At the PBEsol level, Nb3VN4 (space group P-6m2) shows a DOS near EF (about ±0.2 eV) of 0.275 states/eV per atom.

According to vdW-DF2, a B1 ScN(110) slab (film thickness 11.1 Å) has a DOS near EF (about ±0.2 eV) of 0.060 states/eV per atom.